optB86b-vdW gives rutile titanium dioxide (space group P4$_2$/mnm, tetragonal) (under biaxial strain of -1.5% in the (100) plane) an energy relative to the unstrained cell of 4.483 meV/atom and a mean in-plane stress, positive in tension of -4.436 GPa.